Computed values

| compound | symmetry | case | functional | remark | reduction in lattice thermal conductivity at 300 K [%] | additional thermal resistivity at 300 K [m K/kW] |
|---|---|---|---|---|---|---|
| 4H-SiC | - | interstitial F, 4H phase, 1 × 10^20 cm^-3 of defects with charge +1, ignoring scattering by free carriers, mean over crystal directions | HSE06 (partly with r2SCAN force constants) + T-matrix and Boltzmann transport | the same calculation in r2SCAN missed its lab check on dopants that give free carriers; the defect's scattering is probably a little low; rough, as an atom is too loosely held to be harmonic | 43 | 1.6 |
| zinc-blende BP | F-43m, #216 | interstitial W, neutral, defect concentration 1 × 10²⁰ cm⁻³ | r2SCAN + T-matrix and Boltzmann transport | this method missed its lab check; rough, as a distortion around the defect is nearly unstable; its structure depends on the supercell's size | 86 | 13 |
| B4 ZnO | - | Br on the O site, direction-averaged, q = +1, n_def = 1e20 cm⁻³, carrier-phonon scattering not included | PBEsol (partly with r2SCAN force constants) + T-matrix and Boltzmann transport | the same calculation in r2SCAN missed its lab check on dopants that give free carriers; the defect's scattering is probably a little low | 37 | 13 |
| C | Fd-3m | interstitial Na, charge -1, no free-carrier scattering, 1e20 defects/cm³ | HSE06 (partly with r2SCAN force constants) + T-matrix and Boltzmann transport | the same calculation in r2SCAN missed its lab check on dopants that give free carriers; from a small supercell, whose images affect the defect strongly | 78 | 1.3 |
| MgO | Fm-3m, #225 | Hf on the Mg site, q = +1, S = 1/2, n_def = 1 × 10²⁰ cm⁻³, no scattering by free electrons or holes | PBEsol (partly with r2SCAN force constants) + T-matrix and Boltzmann transport | the same calculation in r2SCAN missed its lab check on dopants that give free carriers; the defect's scattering is probably a little low; leaves out scattering by the defect's spin or reorientation; the force constants are rough; sensitive to a small gap between the defect's levels | 42 | 13 |